Calculated properties

C [Fd-3m], Mo on C's site, charge 0, spin 1, about Td symmetry, nucleus: C with 4 C at 1.50 to 1.56 Å, 2.59 Å from the atom with the most spin, mean of 12 alike; DFT-HSE06; carbon-13 contact hyperfine coupling: 20.8 MHz; b(¹³C) (where A∥ = a + 2b): 1.64 MHz; spin density integrated over the atom's Voronoi cell: 0.025 electrons; s-orbital spin population in the atom's PAW sphere: 0.006 electrons; spin-up minus spin-down p occupation in the atom's PAW sphere: 0.012 electrons
bare tetragonal SrTiO3(001), SrO-ended, ordered monolayer of C6H6O (R-OH → RO* + H*, R = phenyl, H* on a surface anion), 4.95 molecules per square nanometre, with 3 in the computational cell; rev-vdW-DF2 (remark: this kind of calculation missed its lab check; such changes were mostly too negative); vacuum level shift ΔE_vac on coating, excluding band bending: 2.76 eV
GeH₂(GeH₃)-GeH₃ + HF reaction in water (Ge-Ge cleavage, Ge cluster model), extra explicit H2O: 4, etchant: 1 mol/L, pathway: direct, no adduct; ωB97M-V/SMD//B3LYP-D4 (remark: this method missed its lab check; a structure keeps a stray imaginary mode); electronic energy of the transition state relative to the separated reactants (Ge-F forms, Ge-Ge breaks and 4 H transfers): 114.7 kJ/mol
β-Si₃N₄(0001) surface terminated with 6.0 NH₂ and 6.0 NH per nm², band of the antisymmetric N-H stretch of NH2 bonded to Si (one mode per cell) at the reacting site after the step N-H* + HfI4 → N-HfI3* + HI, slab model with a cell area of 1.5 nm²; rev-vdW-DF2 (remark: the product may have lower forms); d_avg of the bonds involved in the stretching mode: 1.021 Å
GaF3(01-12) at its sixfold site, reaction Ga(Me2amd)* + 2 F* → Ga vacancy + GaF2(Me2amd)(g) (Me2amd = N,N'-dimethylacetamidinate) at a top Ga atom (originally bonded to 6 F), 2.01 nm² cell; rev-vdW-DF2//r²SCAN+rVV10 (remark: not checked against measurements); energy required for desorption of the etch product: 4.37 eV
bare InP(110) surface, Cl atom (in Cl3Si; bonded to Si; Cl-Si 2.06 Å; one of 2 alike) of the adsorbed product of the step Si2Cl6 → SiCl3* + SiCl3* (SiCl3 = trichlorosilyl), surface coverage 0.68 nm⁻²; HSE06 ΔSCF on r²SCAN+rVV10 geometries (remark: its lab check passed, but had no case like this; the product may have lower forms); binding energy Eb of the chlorine 2p3/2 level with respect to the vacuum level of the surface without adsorbates (calibrated to one measured line): 204.30 eV
solid Ti(C6H10NO2)2(OtBu)2 (C6H10NO2 has SMILES CC([O-])=CC(=O)N(C)C), molecular solid, C2/c, 2 f.u. per primitive cell; PBE0-D4//rev-vdW-DF2 (remark: the same calculation in rev-vdW-DF2 missed its lab check on differences between like compounds); enthalpy change on sublimation at 298 K: 126.2 kJ mol⁻¹
monoclinic HfO₂ [P2₁/c], In–La defect pair (In_Hf–La_Hf), charge -1, spin 1/2, about C1 symmetry, nucleus: In with 6 O at 2.08 to 2.26 Å, part of the defect, 2.69 Å from the atom with the most spin; DFT-HSE06 (remark: this charge is never the stable one); ¹¹⁵In nuclear quadrupole coupling constant: -83.8 MHz; electric field gradient asymmetry parameter: 0.60; spin density integrated over the atom's Voronoi cell: -0.006 electrons; s-orbital spin population in the atom's PAW sphere: -0.003 electrons; spin-up minus spin-down p occupation in the atom's PAW sphere: -0.004 electrons